DFT results

NbBr2F in C2/m
functional: rev-vdW-DF2
ρ: 4.76 g cm⁻³
E_hull (compound itself excluded from the hull): 60 meV per atom
DOS at E_F: 0.42 per eV per atom

Ir2Si2Y in I4/mmm, No. 139
functional: r2SCAN+rVV10
ρ: 10.81 g cm⁻³
E_hull (compound itself excluded from the hull): -97 meV per atom
E_coh: 7.00 eV atom⁻¹
DOS at E_F: 0.35 per eV per atom

BiRhSc in F-43m, No. 216
functional: r2SCAN meta-GGA
ρ: 9.00 g cm⁻³
E_hull (compound itself excluded from the hull): -54 meV per atom
E_coh: 4.71 eV atom⁻¹
DOS at E_F: 0.86 per eV per atom

FeIr3 in Cmmm, No. 65
functional: r2SCAN meta-GGA
ρ: 19.00 g cm⁻³
E_hull (compound itself excluded from the hull): 7 meV per atom
E_coh: 6.62 eV atom⁻¹
DOS at E_F: 0.80 per eV per atom
experiment: FeIr3 (chengdeite, Pm-3m): density 19.3 g/cm³ (X-ray density)

AsPSrZn in Imm2, No. 44
functional: r2SCAN+rVV10
ρ: 4.97 g cm⁻³
E_coh: 3.41 eV atom⁻¹

ZrBeB in P63/mmc
functional: r2SCAN+rVV10
ρ: 5.26 g cm⁻³
E_hull (compound itself excluded from the hull): 22 meV per atom
E_coh: 6.03 eV atom⁻¹
DOS at E_F: 0.36 per eV per atom

Cs2F5Ga in P4/mmm, No. 123
functional: r2SCAN meta-GGA
ρ: 4.15 g cm⁻³
E_hull (compound itself excluded from the hull): -5 meV per atom
E_coh: 4.13 eV atom⁻¹

AsCuSe4Zn in I-4, No. 82
functional: r2SCAN meta-GGA
ρ: 5.33 g cm⁻³
E_hull (compound itself excluded from the hull): 51 meV per atom
E_coh: 2.92 eV atom⁻¹

Ag3Cl4Cs5 in P-3m1, No. 164
functional: vdW-DF3-opt2
ρ: 4.14 g cm⁻³
E_hull (compound itself excluded from the hull): 34 meV per atom
DOS at E_F: 0.13 per eV per atom

HfSb in P63/mmc
functional: r2SCAN+rVV10
ρ: 10.39 g cm⁻³
E_coh: 5.30 eV atom⁻¹
DOS at E_F: 0.347 per eV per atom

F2K3 in P-3m1, No. 164
functional: r2SCAN+rVV10
ρ: 1.99 g cm⁻³
E_hull (compound itself excluded from the hull): 66 meV per atom
E_coh: 3.22 eV atom⁻¹
DOS at E_F: 0.13 per eV per atom

F12HIr2Na5 in P1, No. 1
functional: r2SCAN meta-GGA
ρ: 4.78 g cm⁻³
E_hull (compound itself excluded from the hull): 61 meV per atom
E_coh: 3.92 eV atom⁻¹

STe in P3_221, No. 154
functional: r2SCAN meta-GGA
ρ: 4.27 g cm⁻³
E_hull (compound itself excluded from the hull): 54 meV per atom
E_coh: 2.56 eV atom⁻¹

Ca2MgN2 in Cmc2_1, No. 36
functional: r2SCAN+rVV10
ρ: 3.01 g cm⁻³
E_hull (compound itself excluded from the hull): 51 meV per atom
E_coh: 4.13 eV atom⁻¹

BaGaBi in P-3m1
functional: r2SCAN+rVV10
ρ: 6.86 g cm⁻³
E_hull (compound itself excluded from the hull): 78 meV per atom
E_coh: 3.33 eV atom⁻¹
DOS at E_F: 0.06 per eV per atom

barium cyanate (BaC2O2N2) in R-3, No. 148
functional: r2SCAN+rVV10
ρ: 3.82 g cm⁻³
E_coh: 6.11 eV atom⁻¹